Simulation summary

Q: What does RPBE+D3 give for a 2D slab of ordered As2Te0.5Se2.5 (remark: doubtful: it includes the strain energy of another functional's geometry)?
A: The alloy formation energy referenced to the corresponding As2Se3 and As2Te3 sheets is 4.698 meV/atom.